compound & system & functional & remark & shortest edge of the pseudocubic cell [Å] & middle edge of the pseudocubic cell [Å] & longest edge of the pseudocubic cell [Å] \\
\hline
polar orthorhombic (Pca21) Hf0.5Zr0.5O2 with Ti on 6.25% of the cation sites & clamped to the polar phase's (001) plane at -3% biaxial strain, in its own lowest orientation, one quasi-random Hf15Zr15Ti2O64 cell & DFT-LDA & not checked against measurements & 4.827 & 5.030 & 5.239 \\